Calculated properties

Within binary-encounter-Bethe (BEB) theory on G0W0 levels//ωB97X-D3(BJ), gaseous GeFBr2 (name: dibromofluorogermyl radical) (remark: this method missed its lab check) is found to have a maximum total electron-impact ionization cross section of 12.3 Å².
gaseous B(vinyl)Cl2 (name: dichloro(vinyl)borane) was studied in binary-encounter-Bethe (BEB) theory on G0W0 levels//ωB97X-D3(BJ) (remark: this method missed its lab check), where its maximum total electron-impact ionization cross section equals 13.5 Å².
gaseous SbBr (name: antimony monobromide) was studied in binary-encounter-Bethe (BEB) theory on Hartree-Fock orbitals with an ωB97M-V threshold (remark: this method missed its lab check), where its maximum total electron-impact ionization cross section equals 9.26 Å².
gaseous SiH2(OMe)2 (name: dimethoxysilane) was studied in binary-encounter-Bethe (BEB) theory on G0W0 levels//ωB97X-D3(BJ) (remark: this method missed its lab check), where its maximum total electron-impact ionization cross section equals 12.9 Å².
gaseous Ga(CF3)3 (name: tris(trifluoromethyl)gallium) was studied in binary-encounter-Bethe (BEB) theory on Hartree-Fock orbitals with an ωB97M-V threshold (remark: this method missed its lab check; its ionization threshold is unsure), where its maximum total electron-impact ionization cross section equals 14.6 Å².
gaseous MoOCl(NH2) (name: amidochlorooxomolybdenum) was studied in binary-encounter-Bethe (BEB) theory on G0W0 levels//ωB97X-D3(BJ) (remark: not checked against measurements; a ground state's spin is unsure), where its maximum total electron-impact ionization cross section equals 12.9 Å² and its electron energy E_max at peak ionization cross section equals 76 eV.
gaseous Al(SiH3)3 (name: tris(silyl)aluminium) was studied in binary-encounter-Bethe (BEB) theory on G0W0 levels//ωB97X-D3(BJ) (remark: this method missed its lab check), where its maximum total electron-impact ionization cross section equals 18.3 Å².
Within binary-encounter-Bethe (BEB) theory on G0W0 levels//ωB97X-D3(BJ), gaseous InCl3(AsH3) (name: (arsine)trichloroindium) (remark: this method missed its lab check) is found to have a maximum total electron-impact ionization cross section of 19.3 Å².
Within binary-encounter-Bethe (BEB) theory on Hartree-Fock orbitals with an ωB97M-V threshold, gaseous SnH2(OMe2) (name: (dimethyl ether)dihydridotin) (remark: this method missed its lab check) is found to have a maximum total electron-impact ionization cross section of 12.4 Å².
Within binary-encounter-Bethe (BEB) theory on Hartree-Fock orbitals with an ωB97M-V threshold, gaseous LaCp2(SiH3) (name: bis(cyclopentadienyl)(silyl)lanthanum) (remark: not checked against measurements) is found to have a maximum total electron-impact ionization cross section of 32.1 Å² and an electron energy E_max at peak ionization cross section of 67 eV.
Within binary-encounter-Bethe (BEB) theory on G0W0 levels//ωB97X-D3(BJ), gaseous Zr(SH) (name: (sulfanyl)zirconium) (remark: not checked against measurements; a ground state's spin is unsure) is found to have a maximum total electron-impact ionization cross section of 12.2 Å² and an electron energy E_max at peak ionization cross section of 51 eV.
gaseous Co(CO)(NO)(NMe3) (name: carbonyl(nitrosyl)(trimethylamine)cobalt) was studied in binary-encounter-Bethe (BEB) theory on Hartree-Fock orbitals with an ωB97M-V threshold (remark: not checked against measurements; its ionization threshold is unsure; spin-contaminated), where its maximum total electron-impact ionization cross section equals 17.8 Å² and its electron energy E_max at peak ionization cross section equals 95 eV.
Within binary-encounter-Bethe (BEB) theory on G0W0 levels//ωB97X-D3(BJ), gaseous AlCl2(dmp) (name: dichloro(3-dimethylaminopropyl)aluminium) (remark: this method missed its lab check) is found to have a maximum total electron-impact ionization cross section of 26.1 Å².
Within binary-encounter-Bethe (BEB) theory on G0W0 levels//ωB97X-D3(BJ), gaseous WO2(NEtMe)2 (name: bis(ethylmethylamido)dioxotungsten) (remark: not checked against measurements) is found to have a maximum total electron-impact ionization cross section of 30.2 Å² and an electron energy E_max at peak ionization cross section of 78 eV.
gaseous Lu(OH) (name: hydroxolutetium) was studied in binary-encounter-Bethe (BEB) theory on G0W0 levels//ωB97X-D3(BJ) (remark: not checked against measurements), where its maximum total electron-impact ionization cross section equals 7.47 Å² and its electron energy E_max at peak ionization cross section equals 68 eV.
Within binary-encounter-Bethe (BEB) theory on G0W0 levels//ωB97X-D3(BJ), gaseous Ir(NMe2) (name: (dimethylamido)iridium) (remark: not checked against measurements) is found to have a maximum total electron-impact ionization cross section of 17.3 Å² and an electron energy E_max at peak ionization cross section of 68 eV.
Within binary-encounter-Bethe (BEB) theory on G0W0 levels//ωB97X-D3(BJ), gaseous Ir(NH2)2 (name: diamidoiridium) (remark: not checked against measurements) is found to have a maximum total electron-impact ionization cross section of 13.6 Å² and an electron energy E_max at peak ionization cross section of 70 eV.
gaseous MoBr4 (name: molybdenum tetrabromide) was studied in binary-encounter-Bethe (BEB) theory on G0W0 levels//ωB97X-D3(BJ) (remark: not checked against measurements), where its maximum total electron-impact ionization cross section equals 22.0 Å² and its electron energy E_max at peak ionization cross section equals 62 eV.
Within binary-encounter-Bethe (BEB) theory on G0W0 levels//ωB97X-D3(BJ), gaseous Mo(CO)(PH3) (name: carbonyl(phosphine)molybdenum) (remark: not checked against measurements; a ground state's spin is unsure) is found to have a maximum total electron-impact ionization cross section of 17.2 Å² and an electron energy E_max at peak ionization cross section of 64 eV.
Within binary-encounter-Bethe (BEB) theory on Hartree-Fock orbitals with an ωB97M-V threshold, gaseous CHBrI2 (name: bromodiiodomethane) (remark: this method missed its lab check) is found to have a maximum total electron-impact ionization cross section of 16.2 Å².
Within binary-encounter-Bethe (BEB) theory on G0W0 levels//ωB97X-D3(BJ), gaseous GaH(OtBu) (name: (tert-butoxo)hydridogallium) (remark: this method missed its lab check) is found to have a maximum total electron-impact ionization cross section of 17.1 Å².
Within binary-encounter-Bethe (BEB) theory on Hartree-Fock orbitals with an ωB97M-V threshold, gaseous SeO2(OH) (name: hydroxodioxoselenium) (remark: this method missed its lab check; its ionization threshold is unsure) is found to have a maximum total electron-impact ionization cross section of 6.95 Å².
gaseous SeCl(NiPr2) (name: chloro(diisopropylamido)selenium) was studied in binary-encounter-Bethe (BEB) theory on Hartree-Fock orbitals with an ωB97M-V threshold (remark: this method missed its lab check), where its maximum total electron-impact ionization cross section equals 24.5 Å².
Within binary-encounter-Bethe (BEB) theory on G0W0 levels//ωB97X-D3(BJ), gaseous [AlF3]2 (name: aluminium trifluoride dimer) (remark: this method missed its lab check) is found to have a maximum total electron-impact ionization cross section of 10.5 Å².